First-principles data

We ran r2SCAN on H at an interstitial site in amorphous InGaZnO4 formed by cooling at 270 K/ps (site-averaged, O coordination: 1 In + 1 Ga + 1 Zn) (remark: a learned potential made the glass; not checked against measurements) and found that its energy relative to the average O site (charge +1) is -0.18 eV. When oxygen vacancy in amorphous indium–zinc oxide (In:Zn atomic ratio 1:3) (averaged over O sites with 2 In + 1 Zn neighbours) is calculated with r2SCAN (remark: a learned potential made the glass; not checked against measurements), the energy relative to the average O site (charge +2) is -0.06 eV. We ran r2SCAN on interstitial H in non-crystalline In-Ga oxide of metal ratio In:Ga = 1:5 (averaged over O sites with 2 In + 2 Ga neighbours) (remark: a learned potential made the glass; not checked against measurements) and found that its energy relative to the average O site (charge +1) is 0.18 eV. When interstitial H in non-crystalline In-Ga oxide of metal ratio In:Ga = 2:1 (mean for oxygen sites bound to 4 In) is calculated with r2SCAN (remark: a learned potential made the glass; not checked against measurements), the energy relative to the average O site (charge +1) is 0.09 eV. We ran r2SCAN on interstitial H in non-crystalline In-Ga oxide of metal ratio In:Ga = 3:1 (mean for oxygen sites bound to 4 In) (remark: a learned potential made the glass; not checked against measurements) and found that its energy relative to the average O site (charge +1) is 0.08 eV. When hydrogen interstitial defect in amorphous In-Ga-Zn oxide of metal composition In:Ga:Zn = 2:1:2 (averaged over O sites with 2 In + 2 Zn neighbours) is calculated with r2SCAN (remark: a learned potential made the glass; not checked against measurements), the energy relative to the average O site (charge +1) is -0.01 eV. We ran r2SCAN on oxygen vacancy in amorphous gallium–zinc oxide (Ga:Zn atomic ratio 5:1) (mean for oxygen sites bound to 4 Ga) (remark: a learned potential made the glass; not checked against measurements) and found that its energy relative to the average O site (charge +2) is -0.30 eV. We ran r2SCAN on O vacancy in amorphous In–Ga–Zn–O with a cation ratio In:Ga:Zn of 3:1:1 (site-averaged, O coordination: 1 In + 1 Ga + 1 Zn) (remark: a learned potential made the glass; not checked against measurements) and found that its energy relative to the average O site (charge +2) is -0.07 eV. We ran r2SCAN on hydrogen interstitial defect in amorphous In-Ga-Zn oxide of metal composition In:Ga:Zn = 1:1:4 (averaged over O sites with 2 In + 2 Zn neighbours) (remark: a learned potential made the glass; not checked against measurements) and found that its energy relative to the average O site (charge +1) is 0.00 eV. When an O vacancy in amorphous In-Zn oxide (In:Zn = 1:5) (mean over O sites bonded to 1 In + 2 Zn) is calculated with r2SCAN (remark: a learned potential made the glass; not checked against measurements), the energy relative to the average O site (charge +2) is -0.10 eV. When O vacancy in amorphous In–Ga–Zn–O with a cation ratio In:Ga:Zn of 3:1:2 (averaged over O sites with 1 In + 3 Zn neighbours) is calculated with r2SCAN (remark: a learned potential made the glass; not checked against measurements), the energy relative to the average O site (charge +2) is -0.19 eV. We ran r2SCAN on oxygen vacancy in amorphous gallium–zinc oxide (Ga:Zn atomic ratio 1:5) (averaged over O sites with 2 Ga + 2 Zn neighbours) (remark: a learned potential made the glass; not checked against measurements) and found that its energy relative to the average O site (charge +2) is 0.06 eV.